DFT results

Crystal, System, Functional, Mean outward shift of the defect site's first shell of neighbours [Å], Largest shift of a host atom [Å]
GaSb, "Sb_{Ga}⁰, calculated in a cell of 32 atoms", DFT (PBE), 0.232, 0.232